- rhombohedral Mn3Cr5Fe3Si5 (R3m), biaxially strained by -1.5% in the (0001) plane: r2SCAN (remark: doubtful: the cells may be in different spin or electronic states, so their differences needn't come from the stated change) density of states within about 0.4 eV of the Fermi level 0.418 states/eV per atom